formula & space group & system & experiment & method & remark & calculated E$_{g}$ (direct) [eV] \\
\hline
trigonal ordered W$_{0.25}$Mo$_{0.75}$S$_{0.75}$Se$_{1.25}$ & No. 156 & applied [0001]–[1$\bar{1}$00] shear of +3% & - & PBE+D3(BJ) & - & 0.429 \\
rhombohedral AlInO$_{3}$ & No. 167 & - & - & PBE0 & - & 4.506 \\
orthorhombic PbRb$_{2}$O$_{3}$ & No. 36 & - & - & HSE06@PBE & - & 2.671 \\
KLi2CuS2 & P-6m2 & - & - & r2SCAN & - & 0.582 \\
CdPt$_{3}$Se$_{4}$ & - & 2D form, with the lattice vectors of Pt$_{3}$GeSe$_{4}$ & - & GFN1-xTB (tight binding) & doubtful: the gap is so narrow that the bands may be crossed or inverted & 0.037 \\
tetragonal TiBaO$_{3}$ & No. 99 & with the lattice vectors of PbTiO$_{3}$ & unstrained TiBaO3 (tetragonal, P4mm): smallest direct gap = 3.13 eV (single crystal, 298 K, from k^2 extrapolation, optical absorption edge) & HSE06 & - & 4.237 \\
orthorhombic Al$_{5}$InP$_{2}$As$_{4}$ & No. 25 & +2.4% (010) biaxial strain & - & GW (G0W0@PBE) & - & 1.895 \\
Hf$_{3}$S$_{4}$Se$_{2}$ & - & 2D form & - & r2SCAN & - & 1.481 \\